Simulation summary

Within harmonic transition-state theory on rev-vdW-DF2, the reaction CH2C(O)CHCCHC* + O* → CHC(O)CHCCHC* + OH* on the Ru(0001) surface (remark: this method missed its lab check on barriers) is found to have a log10 of the site-normalized forward rate constant in s⁻¹ at unit coverages, 200 °C of -5.9, a log10 of the site-normalized forward rate constant in s⁻¹ at unit coverages, 300 °C of -2.5, a log10 of the site-normalized forward rate constant in s⁻¹ at unit coverages, 400 °C of -0.2 and a log10(k_rev/s⁻¹) at 300 °C, per site at unit coverages of 5.3.
Within harmonic transition-state theory on optB88-vdW//rev-vdW-DF2, Rh(hfac)(CO)2* dissociation to Rh(CO)2* + hfac* on the (211) facet of rhodium (hfac: hexafluoroacetylacetonate) (remark: the same calculation in rev-vdW-DF2 missed its lab check on barriers; DFT didn't follow the whole path) is found to have a log10 kf(200 °C) in s⁻¹ of 6.9, a log10 kf(300 °C) in s⁻¹ of 8.0, a log10 kf(400 °C) in s⁻¹ of 8.7, a log10(k_rev/s⁻¹) at 300 °C, per site at unit coverages of 6.0 and a log10 of the reactive sticking coefficient at 300 °C of 0.0.
Within harmonic transition-state theory on optB88-vdW//rev-vdW-DF2, the carbon-depositing step CCCHCHCC* → CCHCHCC* + C* on the (321) face of molybdenum (remark: the same calculation in rev-vdW-DF2 missed its lab check on barriers) is found to have a log10 kf(200 °C) in s⁻¹ of 2.7, a log10 kf(300 °C) in s⁻¹ of 4.5, a log10 kf(400 °C) in s⁻¹ of 5.7 and a log10(k_rev/s⁻¹) at 300 °C, per site at unit coverages of 2.1.
Within harmonic transition-state theory on optB88-vdW//rev-vdW-DF2, the reaction Ir(acac)(CO)2* → Ir(acac)(CO)* + CO* on Ir(111) precovered with 6.2 CH3 per nm² (1.61 nm² cell, acac: acetylacetonate) (remark: the same calculation in rev-vdW-DF2 missed its lab check on clean surfaces' barriers; may be too fast, as any rise to the separated fragments isn't counted) is found to have a log10 kf(200 °C) in s⁻¹ of 9.1, a log10 kf(300 °C) in s⁻¹ of 9.8, a log10 kf(400 °C) in s⁻¹ of 10.3 and a decadic logarithm of the reactive sticking coefficient at 300 °C in the absence of blocking by the layer of 0.0.